First-principles data

Calculations on ZrVN2 (No. 123) (uniaxial [110] strain of +0.75%) with CHGNet 0.3.0 (machine-learned potential) yield an E_strain of 0.352 meV per atom and a uniaxial normal stress (compression negative) of 1.531 GPa.
With r2SCAN, we obtain for wurtzite InN (No. 186) (-1.5% (10-10) biaxial strain) an E_strain of 5.277 meV per atom and an average in-plane stress (tensile positive) of -3.448 GPa.
Calculations on monoclinic HfO2 (No. 14) (+3% biaxial strain in (001), no Poisson relaxation) with PET-OMat-S (machine-learned potential) yield an E_strain of 31.25 meV per atom and an average in-plane stress (tensile positive) of 13.09 GPa.
Calculations on Bi2Se (No. 164) (+1% (10-10) biaxial strain) with PET-MAD-S 1.6 (machine-learned potential) yield an E_strain of 1.123 meV per atom and an average in-plane stress (tensile positive) of 0.553 GPa.
Calculations on CaCu2O2 (No. 141) (+1.6% strain along the [110] axis, no transverse cell relaxation) with LDA yield an E_strain of 1.123 meV per atom and a uniaxial normal stress (compression negative) of 1.821 GPa.
With PBE, we obtain for Zn2SSe (P3m1) (-1.5% biaxial strain in the (0001) plane) an E_strain of 4.407 meV per atom and an average in-plane stress (tensile positive) of -2.037 GPa.
Calculations on Ti5NbN6 (P-3m1) (+2.25% uniaxial strain along [1-100], other dimensions held) with GFN1-xTB (tight binding) yield an E_strain of 6.025 meV per atom and a uniaxial normal stress (compression negative) of 8.368 GPa.
With PET-OMat-S (machine-learned potential), we obtain for Hf4N3 (No. 139) (uniaxial [001] strain of +1.5%) an E_strain of 2.963 meV per atom and a uniaxial normal stress (compression negative) of 4.783 GPa.
Calculations on ordered In0.4Ga0.6N (No. 5) (uniaxial [010] strain of -2%) with GFN1-xTB (tight binding) yield an E_strain of 1.418 meV per atom and a uniaxial normal stress (compression negative) of -1.572 GPa.
With PBEsol, we obtain for 10H-ZnS (+0.8% (10-10) biaxial strain) an E_strain of 0.868 meV per atom and an average in-plane stress (tensile positive) of 1.054 GPa.
With SevenNet-0 (machine-learned potential), we obtain for delafossite YCuO2 (No. 166) (uniaxial [0001] strain of +0.5%) an E_strain of 0.241 meV per atom and a uniaxial normal stress (compression negative) of 0.984 GPa.
With PET-MAD-S 1.6 (machine-learned potential), we obtain for SnGeO4 (I41md) (+1.5% biaxial strain in the (001) plane) an E_strain of 4.780 meV per atom and an average in-plane stress (tensile positive) of 4.606 GPa.
With optB86b-vdW, we obtain for ordered W0.5Mo0.5N (No. 25) (-3% (100) biaxial strain) an E_strain of 46.08 meV per atom and an average in-plane stress (tensile positive) of -25.02 GPa.
Calculations on HfZrSi2O8 (C222) (-1% uniaxial strain along [100]) with PET-OMAD-S (machine-learned potential) yield an E_strain of 0.688 meV per atom and a uniaxial normal stress (compression negative) of -1.914 GPa.
Calculations on epsilon-TaN (No. 189) (+2% (0001) biaxial strain) with PBEsol yield an E_strain of 18.30 meV per atom and an average in-plane stress (tensile positive) of 12.99 GPa.
Calculations on NdMn2Si2 (I4/mmm) (-1% uniaxial strain along [001]) with PET-OMat-S (machine-learned potential) yield an E_strain of 0.608 meV per atom and a uniaxial normal stress (compression negative) of -1.234 GPa.
With PBEsol, we obtain for a two-dimensional crystal of ZnSnBr6 (biaxially strained in plane by +1%) an E_strain of 0.716 meV per atom and an average in-plane stress (tensile positive) of 0.298 N/m.
With PBEsol, we obtain for In2GaAl3N6 (No. 8) (shear strain of +4.5% between the [100] and [010] directions) an E_strain of 6.182 meV per atom and a stress in shear of 3.624 GPa.
With PBE, we obtain for KMgAs (No. 129) (-3% (100) biaxial strain) an E_strain of 10.70 meV per atom and an average in-plane stress (tensile positive) of -2.197 GPa.
With SevenNet-0 (machine-learned potential), we obtain for hexagonal TiB2 (shear strain of +3.38% between the [0001] and [1-100] directions) an E_strain of 4.623 meV per atom and a stress in shear of 5.105 GPa.
Calculations on a two-dimensional crystal of ordered Hf0.5Zr0.5O2 (+2% in-plane uniaxial strain perpendicular to the shortest lattice vector) with PET-MAD-S 1.6 (machine-learned potential) yield an E_strain of 5.893 meV per atom and a σ_2D (uniaxial, tensile positive) of 3.057 N/m.
With PET-OMat-S (machine-learned potential), we obtain for 14H-SiC (No. 156) (+2% (0001) biaxial strain) an E_strain of 14.17 meV per atom and an average in-plane stress (tensile positive) of 10.36 GPa.
With rigid-ion Morse (force field), we obtain for BaSrTi2O6 (No. 225) (-1.2% (001) biaxial strain) an E_strain of 2.678 meV per atom and an average in-plane stress (tensile positive) of -2.923 GPa.
With CHGNet 0.3.0 (machine-learned potential), we obtain for TiRuO4 (Cmmm) (+3.6% shear strain between [001] and [010]) an E_strain of 1.497 meV per atom and a stress in shear of 1.760 GPa.
Calculations on In3GaSe3S (No. 156) (+1.5% (0001) biaxial strain) with PBE+D3(BJ) yield an E_strain of 3.114 meV per atom and an average in-plane stress (tensile positive) of 1.186 GPa.
With PBEsol, we obtain for L11 CoPt (-4.5% strain along the [0001] axis, no transverse cell relaxation) (remark: doubtful) an E_strain of 41.45 meV per atom.
Calculations on Cr2VAs2I2 (No. 12) (+2.4% strain along the [001] axis, no transverse cell relaxation) with MACE-MPA-0 (machine-learned potential) yield an E_strain of 1.611 meV per atom and a uniaxial normal stress (compression negative) of 0.808 GPa.
With PBEsol, we obtain for ordered In0.5Al1.5O3 (No. 146) (+2% biaxial strain in (0001), no Poisson relaxation) an E_strain of 12.22 meV per atom and an average in-plane stress (tensile positive) of 10.39 GPa.
With PET-MAD-S 1.6 (machine-learned potential), we obtain for ordered Zr1.5Ti0.5N (No. 6) (+2.4% biaxial strain in (010), no Poisson relaxation) an E_strain of 19.18 meV per atom and an average in-plane stress (tensile positive) of 7.984 GPa.
With PET-MAD-S 1.6 (machine-learned potential), we obtain for cubic Rb2AgSbCl6 (+2.4% (111) biaxial strain) an E_strain of 3.396 meV per atom and an average in-plane stress (tensile positive) of 0.738 GPa.
With PBE, we obtain for rock-salt PbTe (Fm-3m) (-1% biaxial strain in the (110) plane) an E_strain of 1.764 meV per atom and an average in-plane stress (tensile positive) of -0.793 GPa.
Calculations on Li3AgCl3Br (No. 107) (+2% strain along the [110] axis, no transverse cell relaxation) with PBE yield an E_strain of 1.381 meV per atom and a uniaxial normal stress (compression negative) of 1.063 GPa.